| crystal | space group | system | measured | functional | remark | work function [eV] |
|---|---|---|---|---|---|---|
| CaCo₂P₂(100) slab | I4/mmm | 7.6 Å thick | - | PBEsol | - | 4.16 |
| orthorhombic MnCoSi | Pnma | (010) surface, 5.4 Å film | - | LDA | - | 4.70 |
| ordered Hf₀.₅Zr₀.₅C(101̄0) slab | R3̄m | 5.7 Å thick | - | PBE | - | 3.95 |
| ordered W₀.₅Mo₀.₅(010) slab | Pmm2 | 20.0 Å thick | - | PBEsol | - | 4.77 |
| anti-K2NiF4-type Ca₄Bi₂O(100) slab | - | 7.0 Å thick | - | r²SCAN | - | 3.58 |
| orthorhombic NiGe | Pnma | (010) surface, 6.9 Å film | - | LDA | - | 4.85 |
| hcp ruthenium(101̄0) slab | - | 9.3 Å thick | work function 4.6 eV (single crystal, (10-10) face, recommended from several methods) | PBE+rVV10L | - | 4.85 |
| CoNiSi₄(101) slab | P4/mmm | 12.4 Å thick | - | LDA | - | 5.05 |
| tin antimonide | - | (100) surface slab, thickness of about 9 Å, with substitution of the outermost Sn by Ge | - | PBE | - | 4.38 |
| WGeSi(110) slab | I4mm | 7.0 Å thick | - | revPBE | - | 4.45 |
| pyrite copper disulfide(001) slab | - | 11.6 Å thick | - | r2SCAN+D4 | - | 5.35 |
| NiAs-type lanthanum monoiodide(112̄0) slab | - | 4.0 Å thick | - | PBE | doubtful: the cell's symmetry or starting geometry may have kept it from a lower structure | 2.96 |
| ordered In₀.₇₅Ga₀.₂₅Se₀.₇₅S₀.₂₅ | - | lead atom occupying an indium lattice site (next to 1 In and 3 Se) in a sheet, doped with 8.33% lead | - | PBE | doubtful | 4.76 |
| copper(110) slab | Fm3̄m | 10.1 Å thick | work function 4.48 eV (fcc, single crystal, (110) face, photoemission) | PW91 | - | 4.19 |
| calcium diazenide | - | (100) surface slab, thickness of about 9 Å, with substitution of the outermost Ca by Ba | - | LDA | - | 0.90 |
| PbCdTe₂ | P6₃mc | two-dimensional crystal, layer number N = 1 | - | LDA | doubtful | 3.27 |
| H₂FeO₂ | - | two-dimensional crystal | - | r²SCAN | doubtful: two programs disagree under PBEsol | 1.36 |
| BaNi2P2 | I4/mmm | (101) surface, 11.3 Å film | - | WC | - | 3.92 |
| CrFeTe2 | P-3m1 | (10-10) surface, 10.4 Å film | - | PBE | - | 4.38 |
| γ-titanium aluminide(110) slab | - | 8.0 Å thick | - | PBEsol | - | 4.13 |
| TiIrSi₂(100) slab | P2₁/m | 9.2 Å thick | - | PBEsol | - | 4.07 |
| ordered Ta₀.₅Nb₀.₅As₀.₅P₀.₅(010) slab | Imm2 | 6.8 Å thick | - | PBEsol | - | 4.51 |
| bismuth | - | (0001) surface slab, thickness of about 8 Å, with substitution of the outermost Bi by In | - | PBEsol | - | 3.91 |
| CsCrS₂(112̄0) slab | R3̄m | 3.7 Å thick | - | PBEsol | - | 2.92 |
| BaAgAs | P63/mmc | (11-20) surface, 6.8 Å film | - | PBEsol | - | 3.68 |
| trigonal tellurium(0001) slab | - | 13.9 Å thick | Te (P3121): work function 4.8 eV (approximate value) | r2SCAN+rVV10 | - | 4.87 |
| Re₃Co(101̄0) slab | P6₃/mmc | 9.2 Å thick | - | r2SCAN+rVV10 | - | 4.82 |
| ScAg2 | I4/mmm | (001) surface, 9.0 Å film | - | LDA | - | 4.77 |
| AlNbN2 | R-3m | (11-20) surface, 5.8 Å film | - | PBEsol | - | 3.96 |
| radium(110) slab | Im3̄m | 17.9 Å thick | - | LDA | - | 2.52 |
| NbSnPtS₆ | - | two-dimensional crystal | - | SCAN | doubtful | 5.04 |
| B2 TiZn | Pm-3m | (110) surface, 6.6 Å film | - | PBEsol | - | 4.43 |